Calculated properties

compound & system & method & remark & result \\
\hline
gas-phase ligand exchange Rh(C2H4)2Cp + AlCl3 → Rh(C2H4)2Cl + AlCpCl2 & - & ωB97X-D3(BJ) & - & r(Rh–C) of the reacting bond in the first reactant 2.20 Å; Mayer bond order (MBO) of the reactive Rh–C bond in the first reactant 1.83; atomic charge of Rh in the first reactant from Hirshfeld population analysis 0.37 e; reacting Al-Cl bond distance in reactant 2 2.07 Å; Mayer bond order of the reacting Al-Cl bond in the second reactant 1.27; aluminum partial charge in reactant 2 (Hirshfeld scheme) 0.54 e \\
aqueous half-reaction [Mn(H2O)6]³⁺ + e⁻ ⇌ [Mn(H2O)6]²⁺ & - & PBE0-D3(BJ)/SMD//B3LYP-D4 with 12 explicit outer waters & the method's mean absolute error on like measurements is 0.19 V & standard half-cell reduction potential versus SHE 1.53 V \\
beta-Ga$_{2}$O$_{3}$ & As incorporated on the O sublattice, charge 0, spin 1/2, on the O site with 3 Ga at a mean 1.91 Å, about Cs symmetry, nucleus: Ga with 5 O at 1.94 to 2.17 Å and 1 As at 2.34 Å, 2.34 Å from the atom with the most spin, mean of 2 alike & DD-PBE0 on HSE06 geometries & this charge is never the stable one; the isotropic part lacks core polarization & gallium-69 contact hyperfine constant 82.4 MHz; Ga-69 dipolar hyperfine constant A$_{dip}$ (A∥ = A$_{iso}$ + 2A_dip) 7.46 MHz \\
grain-boundary Bi in fcc Cu (Σ17 symmetric tilt, (410) plane, [001] axis) & area per solute atom of 0.79 nm² & r²SCAN & this method missed its lab check & segregation energy at the preferred site with respect to the substitutional position in bulk Cu (negative = exothermic) -1.74 eV \\